{"formula": "Al2GaLaO6", "sg": "#2", "xc": "HSE06", "remark": "doubtful: the cell and its end members may not have kept one structure", "energy of mixing from LaAlO3 and GaAlO3 in the P21/m structure [meV/atom]": 15.80}